Simulation summary

At the r²SCAN level, Na<sub>3</sub>Au<sub>2</sub> [R-3c] shows an E<sub>f</sub> of -0.32 eV atom⁻¹.
At the the Bethe-Salpeter equation for an X-ray absorption spectrum (on r2SCAN's bands) level, BaMg(O<sub>2</sub>)<sub>2</sub> [P4/mmm] shows a X-ray absorption cross section at the first maximum of the oxygen K edge from the Bethe–Salpeter equation of 5.18 Mb.